- β-BiI, ε_[100] = +3%, uniaxial: LDA elastic strain energy 1.529 meV/atom, uniaxial stress (tension positive) 0.416 GPa
- GeO2 (C2/c), +0.8% biaxial strain in the (001) plane: PET-OMat-S (machine-learned potential) elastic strain energy 0.504 meV/atom, average in-plane normal stress (+ tensile, − compressive) 0.592 GPa
- HgCuSBr (Pmma), under biaxial strain of +3% in the (100) plane: PBE elastic strain energy 5.231 meV/atom, average in-plane normal stress (+ tensile, − compressive) 1.116 GPa
- ordered Ta0.5Nb0.5P (Imm2), under biaxial strain of -2.4% in the (010) plane: PBE elastic strain energy 19.01 meV/atom, average in-plane normal stress (+ tensile, − compressive) -7.866 GPa
- half-Heusler NiTiSi, ε_[111] = +1.6%, uniaxial: PBE elastic strain energy 2.708 meV/atom, uniaxial stress (tension positive) 3.908 GPa
- SnPbO2, nanosheet, +4% in-plane biaxial strain: PBE elastic strain energy 19.78 meV/atom, mean normal membrane stress (tension positive) 1.989 N/m
- ordered Mg0.25Zn0.75O (Amm2), ε_[010] = -1.2%, uniaxial: r2SCAN+D3(BJ) elastic strain energy 0.597 meV/atom, uniaxial stress (tension positive) -1.338 GPa
- AlTc2 (I4/mmm), ε_[001] = -0.75%, uniaxial: PET-OMAD-S (machine-learned potential) elastic strain energy 0.256 meV/atom, uniaxial stress (tension positive) -0.825 GPa
- GaSb (I-4m2), -2.25% axial strain along [110] at fixed cross-section: PBEsol (remark: doubtful) elastic strain energy 5.284 meV/atom
- α-cristobalite SiO2 (P41212), +1.2% biaxial strain in the (001) plane: PET-MAD-S 1.6+D3(BJ) (machine-learned potential) elastic strain energy 0.753 meV/atom, average in-plane normal stress (+ tensile, − compressive) 0.708 GPa
- BiAg2PO6 (R3), +2.4% axial strain along [0001] at fixed cross-section: SevenNet-l3i5 (machine-learned potential) elastic strain energy 1.765 meV/atom, uniaxial stress (tension positive) 1.738 GPa
- MgNaAs (P4/nmm), under biaxial strain of -2.25% in the (001) plane: r2SCAN+rVV10 elastic strain energy 4.281 meV/atom, average in-plane normal stress (+ tensile, − compressive) -1.872 GPa
- Sb2SeTe2, sheet, -1% biaxial strain in its plane: PBE elastic strain energy 1.613 meV/atom, mean normal membrane stress (tension positive) -0.811 N/m
- InGaSeTe (R3m), -1% biaxial strain in the (0001) plane: SevenNet-0+D3(BJ) (machine-learned potential) elastic strain energy 0.929 meV/atom, average in-plane normal stress (+ tensile, − compressive) -0.514 GPa
- PtS2 (P-3m1), ε_[1-100] = -0.8%, uniaxial: PET-MAD-S 1.6+D3(BJ) (machine-learned potential) (remark: doubtful: it relaxed to a cell whose proportions differ from the given one's by over 8%) elastic strain energy 0.425 meV/atom, uniaxial stress (tension positive) -0.966 GPa
- AlTi6SiC4 (P-6m2), -3% axial strain along [11-20] at fixed cross-section: PET-OMAD-S (machine-learned potential) elastic strain energy 11.57 meV/atom, uniaxial stress (tension positive) -10.53 GPa
- Ti3Zr2Hf2N7 (R3m), (0001) plane strained biaxially by +1.5%, remaining dimensions unchanged: LDA (remark: doubtful) elastic strain energy 9.330 meV/atom
- NiFe3P4 (Pm), ε_[100] = -1.5%, uniaxial: PET-OMAD-S (machine-learned potential) elastic strain energy 2.538 meV/atom, uniaxial stress (tension positive) -4.861 GPa
- TiZr2Ba3O9 (P4/mmm), ε_[110] = +1%, uniaxial: PBEsol elastic strain energy 1.036 meV/atom, uniaxial stress (tension positive) 2.457 GPa
- body-centered tetragonal ZnO, ε_[001] = -1%, uniaxial: PBE elastic strain energy 0.505 meV/atom, uniaxial stress (tension positive) -1.224 GPa
- MgTe (Fm-3m), (001) plane strained biaxially by +1.5%, remaining dimensions unchanged: PBE elastic strain energy 4.082 meV/atom, average in-plane normal stress (+ tensile, − compressive) 1.522 GPa
- Cd2Sb2Te5 (P-3m1), ε_[11-20] = +2.25%, uniaxial: LDA elastic strain energy 2.196 meV/atom, uniaxial stress (tension positive) 1.167 GPa
- SnHfTe4 (I-4), under biaxial strain of +2.4% in the (001) plane: CHGNet 0.3.0 (machine-learned potential) elastic strain energy 1.673 meV/atom, average in-plane normal stress (+ tensile, − compressive) 0.226 GPa
- In2BSbAs2 (Imm2), (001) plane strained biaxially by -2.25%, remaining dimensions unchanged: LDA elastic strain energy 12.37 meV/atom, average in-plane normal stress (+ tensile, − compressive) -3.868 GPa
- Zr2O3S (Pmm2), under biaxial strain of -2% in the (001) plane: PET-OMat-S (machine-learned potential) elastic strain energy 8.424 meV/atom, average in-plane normal stress (+ tensile, − compressive) -3.963 GPa
- α-WO3 (P4/ncc), ε_[110] = -3%, uniaxial: CHGNet 0.3.0 (machine-learned potential) (remark: doubtful) elastic strain energy 12.57 meV/atom, uniaxial stress (tension positive) -7.251 GPa
- Sr2HfZrO6 (I4/m), -1% biaxial strain in the (001) plane: PBE elastic strain energy 2.751 meV/atom, average in-plane normal stress (+ tensile, − compressive) -2.920 GPa
- AlRuTi5C3 (R3m), ε_[0001] = +2%, uniaxial: MACE-MPA-0 (machine-learned potential) elastic strain energy 4.020 meV/atom, uniaxial stress (tension positive) 5.209 GPa
- Al4Ni3 (C2/m), under biaxial strain of -1.2% in the (100) plane: EAM (force field) elastic strain energy 2.460 meV/atom, average in-plane normal stress (+ tensile, − compressive) -2.415 GPa
- Cs2AgTaS4 (Fddd), +3% uniaxial strain along [100], other dimensions held: PET-OMAD-S (machine-learned potential) elastic strain energy 4.966 meV/atom, uniaxial stress (tension positive) 1.635 GPa
- MnFeNi6 (P4/mmm), +1% biaxial strain in the (100) plane: MEAM (force field) elastic strain energy 1.653 meV/atom, average in-plane normal stress (+ tensile, − compressive) 2.320 GPa
- NbTaTi2O8 (Pm), under biaxial strain of +1.6% in the (100) plane: PET-OMat-S (machine-learned potential) elastic strain energy 4.781 meV/atom, average in-plane normal stress (+ tensile, − compressive) 4.104 GPa